First-principles data

## GdNiSb (space group No. 216), Hf_Gd center, 1-in-8 replacement
HSE06 results
remark: doubtful: the k-mesh, or the interpolation on it, may be too coarse
net μ_spin per cell: 50 μB

## Hf4ZrSe8Te2, neutral Se vacancy (site 8 of 8) in a sheet, 30-atom cell
HSE06 results
computed widest band gap in the vicinity of the Fermi level: 0.533 eV
computed occupied-unoccupied gap: 0.000 eV

## AlSiP3 (space group No. 62), (100) facet, t_film = 5.9 Å
PBEsol+D3(BJ) results
remark: doubtful: it includes the strain energy of another functional's geometry
γ_surf: 0.92 J/m^2

## LaCuNiGe2 (space group No. 119)
PET-OMat-S (machine-learned potential) results
incompressibility: 99 GPa

## Y6In2C (space group Fm-3m), P substituting for C, 1 in 4
SevenNet-l3i5 (machine-learned potential) results
energy of substitution: -0.77 eV

## BiInSb2Se6 (space group Cm), sheet, 1 layer
HSE06+D3 results
cleavage energy Ecl: 0.23 J/m^2

## SnGe4C (space group Cm), (010) surface, 3.8 Å film
LDA results
remark: doubtful: it includes the strain energy of another functional's geometry
γ_surf: 0.80 J/m^2

## PtAgCu2 (space group No. 139)
r²SCAN+SOC results
density of states within about 0.2 eV of the Fermi energy: 0.275 states/eV per atom
average electron speed at the Fermi level: 8.437 10⁵ m/s

## ordered In0.4Ga0.6Sb (space group No. 22), Sn_Sb center (next to 4 Ga and 2 Sb), 1-in-15 replacement
r2SCAN results
length of lattice vector a: 3.170 Å
unit-cell parameter b: 7.938 Å
length of lattice vector c: 39.89 Å
mean dopant–neighbour distance over the 6 closest atoms: 2.944 Å
relative change in mean atomic volume: -0.095 %

## Cs2LiCoC6N6 (space group No. 225), neutral C_i center, 32-atom supercell, referenced to the pure elements
HSE06 results
formation energy: 7.65 eV

## Ti3VTe8 (space group No. 166), 2D slab, 1L nanosheet
HSE06+D3(BJ) results
remark: doubtful: it includes the strain energy of another functional's geometry
formation energy: -0.54 eV/atom

## Ag2B2SSe3 (space group C2), (100) surface, 4.5 Å film
HLE17 results
E_vac − E_CBM: 5.14 eV